formula; symmetry; system; method; remark; ΔH_f [eV atom⁻¹]
GaInO2P2Zn2; Pm; 1/1 SL; revTPSS; doubtful: it includes the strain energy of another functional's geometry; -0.67
BeCa2H2MgSb2; P3m1; 2/2 SL; PET-MAD-S 1.6 (machine-learned potential); -; -0.64